Simulation summary

hybrid DFT (HSE06) predicts that RbNiRuBr<sub>6</sub> [P312] has a calculated least direct gap of 1.95 eV.
r²SCAN+rVV10 gives C<sub>4</sub>H<sub>3</sub>Cl<sub>4</sub>O<sub>4</sub>Rb [P-1] an elastic constant (C24) of -0.9 GPa, an elastic constant (C25) of -1.6 GPa, an elastic constant (C26) of 3.5 GPa, an elastic constant (C34) of -0.9 GPa, an elastic constant (C35) of -2.6 GPa and an elastic constant (C36) of 1.7 GPa.
r²SCAN+rVV10 gives GdTa<sub>6</sub>Cl<sub>18</sub> [R-3] a mean Bader charge (Gd) of 2.11 e, a mean Bader charge (Ta) of 1.51 e and a mean Bader charge (Cl) of -0.62 e.
r²SCAN+rVV10 predicts that Cu<sub>2</sub>CdGeTe<sub>3</sub>Se [Cm] has an elastic constant (C11) of 94.1 GPa, an elastic constant (C12) of 30.1 GPa, an elastic constant (C13) of 48.0 GPa, an elastic constant (C22) of 96.1 GPa, an elastic constant (C23) of 47.2 GPa and an elastic constant (C33) of 73.0 GPa.
r²SCAN+U predicts that CrPaO4 [Pbcn] has a net magnetic moment of 0.0 μB/atom.
DFT (r2SCAN) gives Zr4BiSbAs2 [P-6m2] an electrons per atom (filled shells, Zr 4d) of 3.1, a band centre from the Fermi level (filled shells, Zr 4d) of -2.62 eV, an electrons per atom (filled shells, Bi 6s) of 1.6, a band centre from the Fermi level (filled shells, Bi 6s) of -11.25 eV, an electrons per atom (filled shells, Bi 6p) of 3.6 and a band centre from the Fermi level (filled shells, Bi 6p) of -2.84 eV.
r²SCAN+rVV10 predicts that C<sub>13</sub>H<sub>10</sub>ClI<sub>2</sub>N [C2/c] has an electron mass (at 13° from the normal to the bc plane) of 0.73 m_e and an electron mass (at 13° from c) of 3.2 m_e.
DFT (r2SCAN) predicts that RbKOsF<sub>6</sub> [P312] has a hole mass (along c) of 46 m_e.
DFT (r2SCAN) gives NiPtIn<sub>4</sub> [P4/mmm] a formation energy of -0.4 eV/atom.
DFT (r2SCAN) gives MnPt<sub>5</sub>As [P4/mmm] an absorption of a small sphere in water (400 to 700 nm) of 12 μm²/μm³ and an absorption of a small sphere in water (700 to 1350 nm) of 3.5 μm²/μm³.
r²SCAN+rVV10 shifted to the HSE06 gap predicts that V<sub>2</sub>O<sub>3</sub>(SeO<sub>3</sub>)<sub>2</sub> [P2<sub>1</sub>/c] has an onset of direct absorption at 1 per μm of 3.45 eV, a calculated onset above band gap of 0.14 eV, an onset of direct absorption at 10 per μm of 3.53 eV, a direct absorption at 589 nm of 0.00 per μm and an efficiency of an ideal solar cell 0.5 μm thick by direct absorption of 1.5 %.
DFT (r2SCAN) predicts that Sc<sub>3</sub>CuSn<sub>3</sub> [C2/m] has a magnetisation of 0.018 T and a spin polarisation at Fermi level of 20 %.
DFT (r2SCAN) predicts that MgZrIn [Amm2] has an elastic constant (C11) of 121 GPa, an elastic constant (C12) of 62.3 GPa, an elastic constant (C13) of 35.6 GPa, an elastic constant (C22) of 125 GPa, an elastic constant (C23) of 56.4 GPa and an elastic constant (C33) of 149 GPa.
hybrid DFT (HSE06) predicts that LiAlTe2 [I-42d] has a calculated band gap of 3.1 eV.
r²SCAN+rVV10 gives KRuBr<sub>6</sub> [F-43m] a volume of 33 Å³/atom.
hybrid DFT (HSE06) gives BaFeBP<sub>2</sub>O<sub>9</sub> [P-1] a calculated least direct gap of 4.04 eV.